Computed values

Crystal & System & Functional & Remark & Result \\
\hline
pyrite-type rhodium ditelluride & crystal structure from r2SCAN & r2SCAN + spin-orbit coupling & - & ρ₀ × λ, isotropic constant electron mean free path 15.5 ×10⁻¹⁶ Ω m² \\
the reaction Al(C2H5)Cl* → AlCl* + C2H5* on Al/Co-terminated CoAl(110) & - & rev-vdW-DF2 & this method missed its lab check & activation energy from the adsorbed reactant 0.34 eV \\
alpha-quartz silica & B$_\text{Si}$–Va$_\text{O}$, total magnetic moment 0 μB for q = +1 and 1 μB for q = 0, metastable configuration at q = 0 & HISS & this method missed its lab check & (0/+1) level relative to the valence band maximum 5.98 eV; (0/+1) level's depth below the conduction band minimum 2.99 eV \\
layered hexagonal (held flat) Al0.67Sc0.33N with Ga on 8.33% of the cation sites & clamped to the wurtzite phase's (0001) plane at +3% biaxial strain, one quasi-random Al28Sc16Ga4N48 cell & HSE06 on r2SCAN+rVV10 geometries & this method missed its lab check & computed band-gap energy (counting any defect levels) 2.7 eV \\
(111)-oriented polar orthorhombic Hf$_{0.5}$Zr$_{0.5}$O$_2$ (space group Pca2_1) between short-circuited (0001)-oriented ruthenium electrodes & 6 cation planes thick, ordered alloy, at -2% biaxial strain, hcp Ru strained to fit the film, abrupt single-domain model, polarization counted from cubic fluorite & RPBE on r2SCAN+rVV10 geometries & the same calculation in HSE06 missed its lab check & electron barrier height for polarization directed away from the interface 1.63 eV; electron SBH at the interface on the head side of the polarization vector 1.85 eV; depth of the valence-band maximum below the electrode Fermi level (P away from the interface) 2.56 eV; p-type Schottky barrier with polarisation pointing towards the interface 2.35 eV \\
an O vacancy near the interface of amorphous HfO2 on monolayer WS2 & 5.2 Å into the amorphous HfO2 from interface 1, at a site bonded to 4 Hf & HSE06+D3(BJ) & one site in one model; one charge is only metastable; includes a wider rearrangement of the stack; not converged with the cell's size; a lower structure may be missing; this method missed its lab check; includes rebonding & ΔQ = (Σ m$_i$ ΔR_i²)^½ between charge states +2 and 0 42.1 amu^½ Å \\
gaseous ZrS2 & name: zirconium disulfide & ωB97M-V//ωB97X-D3(BJ) & not checked against measurements & vertical IP 8.41 eV; adiabatic ionization energy (AIE) 8.10 eV; VEA 2.03 eV; AEA 2.16 eV; anion VDE 2.23 eV \\
zincite (zinc oxide) & Cu$_\text{Zn}$–N$_\text{O}$, charge 0, spin 1, about C1 symmetry, nucleus: O with 3 Zn at 1.96 to 1.97 Å and 1 Cu at 2.02 Å, 2.02 Å from the atom with the most spin, mean of 2 alike & HSE06 & - & isotropic ¹⁷O hyperfine constant A$_{iso}$ -8.45 MHz; anisotropic part b of the ¹⁷O hyperfine interaction (A∥ = a$_{iso}$ + 2b) -4.56 MHz; e²qQ/h for ¹⁷O -0.53 MHz; EFG asymmetry parameter η 0.45; site spin magnetisation (Voronoi-cell integration) 0.050 electrons; PAW-sphere s spin population of the atom 0.002 electrons \\